[BEEF-vdW] Ru2Ni2Cu (space group I4/mmm) (remark: doubtful: it includes the strain energy of another functional's geometry): enthalpy of formation = 0.09 eV per atom
[vdW-DF-C09] AgIn2SbTe2 (space group Cmc21) (remark: doubtful: it includes the strain energy of another functional's geometry): enthalpy of formation = -0.04 eV per atom
[SCAN] HfZr₂TiS₆O₂ (space group C2) (remark: doubtful: it includes the strain energy of another functional's geometry): enthalpy of formation = -1.91 eV per atom
[MS2] CsZnI₃ (space group C2/m) (remark: doubtful: it includes the strain energy of another functional's geometry): enthalpy of formation = -1.15 eV per atom
[GGA-PBEsol] Na3Ba3SbBi2 (space group P-62m): enthalpy of formation = -0.81 eV per atom
[r2SCAN+SOC] VZn2CdGa3 (space group C2/m): enthalpy of formation = -0.05 eV per atom
[HSE] BaCaAuO2Cl (space group P2/m): enthalpy of formation = -2.15 eV per atom
[GGA-PBEsol] Ca2SF2 (space group P-3m1): enthalpy of formation = -3.23 eV per atom
[SevenNet-0 (machine-learned potential)] Pt2NiSi4 (space group R-3m): enthalpy of formation = -0.53 eV per atom
[MACE-MPA-0 (machine-learned potential)] V₈Al (space group I4/mmm): enthalpy of formation = -0.06 eV per atom
[GGA-PBEsol] NbRhCoGa (space group F4̄3m): enthalpy of formation = -0.41 eV per atom
[GGA-PBEsol] Rb2CaZn2Se2S2 (space group Cm): enthalpy of formation = -1.23 eV per atom
[r²SCAN] Ca₃EuP₂Br₂ (space group Pm): enthalpy of formation = -1.85 eV per atom
[GGA-PBEsol] Sc₅In₃C₄S₄ (space group Cm): enthalpy of formation = -0.71 eV per atom
[LDA] Ti₂Ni₃Cu (space group P3̄m1): enthalpy of formation = -0.37 eV per atom
[SOGGA] Cs2SrMnBr6 (space group P-3m1) (remark: doubtful: it includes the strain energy of another functional's geometry): enthalpy of formation = -1.68 eV per atom